Computed values

compound, space group, method, mass-specific isochoric heat capacity at 298 K [J/(g K)]
rhombohedral K4La3NpSe8, R-3m, r2SCAN+rVV10, 0.269
monoclinic TmTaO4, P2/c, r²SCAN, 0.273